Calculated properties

hcp Ru(11-20) capped with a thin melt-quenched SiO2 layer (film areal density 38×10¹⁴ cm⁻², averaged over 2 structural models, A = 80 Å²) was studied in r2SCAN meta-GGA (remark: a learned potential made the layer), where its average interfacial Ru-O bond length (added atoms to substrate) equals 2.10 angstrom and its average interfacial Ru-Si bond length (added atoms to substrate) equals 2.60 angstrom.

Within r2SCAN meta-GGA, hcp ruthenium (10-11) surface with 7.6 oxygen atoms per square nanometer, deposited at random sites and annealed (mean of 2 samples, cut with its top layer 0.34 Å above the next, 105 Å² surface cell) is found to have an average interfacial Ru-O bond length (added atoms to substrate) of 2.06 angstrom.